TaWGe (space group P4/nmm) by r2SCAN meta-GGA -> DOS near E_F (about ±0.2 eV) 0.618 states/eV per atom, unscreened plasma energy averaged over polarisation directions 4.293 eV, ω_p (basal plane) 4.849 eV, Drude plasma energy ħω_p along the c axis 2.874 eV, direction-averaged ρλ 12.07 10⁻¹⁶ Ω m², ρλ figure of merit for basal-plane transport 9.866 10⁻¹⁶ Ω m²
SrGdO4 (space group Cm), using the SrLaO4 cell parameters by PBEsol+SOC (remark: doubtful: the cells may be in different spin or electronic states, so their differences needn't come from the stated change) -> DOS near E_F (about ±0.2 eV) 0.492 states/eV per atom
V2PtSi2 (space group Immm), using the V2NiSi2 cell parameters by DFT (PBEsol) -> DOS near E_F (about ±0.2 eV) 0.518 states/eV per atom
Ta2HfMoP4 (space group Pmm2) by DFT (PBEsol) -> DOS near E_F (about ±0.2 eV) 0.220 states/eV per atom, Hill shear modulus 121.7 GPa, aggregate Young's modulus Y (VRH) 303.5 GPa, Poisson's ratio (Hill) 0.248, polycrystalline longitudinal sound velocity 5.988 km/s, v_t (polycrystal) 3.468 km/s
BaHgAsH (space group P4/nmm), -1.5% biaxial strain in the (001) plane, other dimensions held by r2SCAN meta-GGA -> DOS near E_F (about ±0.2 eV) 0.079 states/eV per atom, energy relative to the unstrained structure 4.254 meV atom⁻¹, average in-plane stress (tensile positive) -1.874 GPa
MoVP (space group P-62m) by HISS -> DOS near E_F (about ±0.2 eV) 0.430 states/eV per atom
SrAlZn2Si2 (space group P-3m1) by DFT-LDA -> DOS near E_F (about ±0.2 eV) 0.280 states/eV per atom
TaNb2Mo (space group Immm) by LDA (VWN) -> DOS near E_F (about ±0.2 eV) 0.945 states/eV per atom, average Fermi velocity 4.750 10⁵ m/s
ZrTaNb2N4 (space group P3m1) by OFR2 -> DOS near E_F (about ±0.2 eV) 0.219 states/eV per atom
MgZnSn (space group F-43m) by r2SCAN meta-GGA -> DOS near E_F (about ±0.2 eV) 0.195 states/eV per atom, average Fermi velocity 9.020 10⁵ m/s, unscreened plasma energy averaged over polarisation directions 4.411 eV, direction-averaged ρλ 24.15 10⁻¹⁶ Ω m²
Be2SnGeBi2As2 (space group C2) by r²SCAN+rVV10 -> DOS near E_F (about ±0.2 eV) 0.024 states/eV per atom
RhPt2Zn (space group Cmmm) by OFR2 -> DOS near E_F (about ±0.2 eV) 0.758 states/eV per atom, average Fermi velocity 5.182 10⁵ m/s
AgTaSe3 (space group Cmcm) by DFT (PBEsol) -> DOS near E_F (about ±0.2 eV) 0.096 states/eV per atom, Hill shear modulus 33.98 GPa, aggregate Young's modulus Y (VRH) 89.66 GPa, Poisson's ratio (Hill) 0.319, polycrystalline longitudinal sound velocity 3.879 km/s, v_t (polycrystal) 1.998 km/s
AuAgIn (space group P4/nmm) by r²SCAN+SOC -> DOS near E_F (about ±0.2 eV) 0.317 states/eV per atom
YTiPt4Al2 (space group P-6m2), using the YScPt4Al2 cell parameters by SCAN -> DOS near E_F (about ±0.2 eV) 0.614 states/eV per atom
ReNi2 (space group Cmcm) by optB86b-vdW -> DOS near E_F (about ±0.2 eV) 0.770 states/eV per atom
ordered Cd0.75Mg0.25O (space group Pmmm), using the Ca3MgO4 cell parameters by DFT-LDA -> DOS near E_F (about ±0.2 eV) 0.103 states/eV per atom
CaMg2Cd2 (space group I4/mmm) by HSE12s -> DOS near E_F (about ±0.2 eV) 0.510 states/eV per atom
SrCo2O3 (space group Cmmm) by DFT (PBEsol) -> DOS near E_F (about ±0.2 eV) 0.854 states/eV per atom, spin polarization ratio near the Fermi energy -73.82 %, Hill shear modulus 45.62 GPa, aggregate Young's modulus Y (VRH) 119.9 GPa, Poisson's ratio (Hill) 0.314, polycrystalline longitudinal sound velocity 5.509 km/s
CaCuO2 (space group P4/mmm), uniaxial strain ∥ [110]: +1.5% by WC -> DOS near E_F (about ±0.2 eV) 0.180 states/eV per atom, average Fermi velocity 6.592 10⁵ m/s
ZrTiCu4In2 (space group P4/mmm) by HSEsol -> DOS near E_F (about ±0.2 eV) 0.347 states/eV per atom
ZrCrAu8 (space group P4/m), using the ZrTiAu8 cell parameters by DFT (PBEsol) -> DOS near E_F (about ±0.2 eV) 0.390 states/eV per atom, maximum site-projected spin moment 3.501 μ_B
SrGaP (space group P4/nmm) by DFT-LDA -> DOS near E_F (about ±0.2 eV) 0.240 states/eV per atom
CaCu4Cd (space group F-43m), using the CaCu4In cell parameters by PBEsol+D3(BJ) -> DOS near E_F (about ±0.2 eV) 0.584 states/eV per atom